DFT results

titanium mononitride (No. 225), (100) cleavage through a layer of substitutional Pt on Ti sites, 2.79 Pt/nm² (1 per 4 in-plane primitive cells), charge-neutral cell, cleaved between planes 2.12 Å apart, Ti and N in the outermost layer of both faces by PBEsol on rescaled r2SCAN geometries (remark: not checked against measurements) => change in the relaxed work of separation per Pt atom (its segregation energy from the crystal to the new surface, negative if it embrittles) -2.08 eV, relative change in the relaxed work of separation (from the pure crystal's) -31.7 %, relaxed work of separation (both faces together) 2.03 J/m²